Computed values

Q: What does DFT-LDA give for BP (space group P-6m2)?
A: The softest optical mode frequency at q = 0 (negative if unstable) is 40.93 1/cm.

Q: What does MACE-MPA-0 (machine-learned potential) give for AgGaSi5 (space group P4/mmm) (remark: without LO-TO splitting)?
A: The highest optical phonon frequency at Γ is 273 1/cm.